Computed values

* GaAl5P5As in Cm, +2% biaxial strain in the (001) plane, other dimensions held: DFT-r2SCAN strain energy Es 10.76 meV per atom, mean biaxial stress (tension positive) 3.960 GPa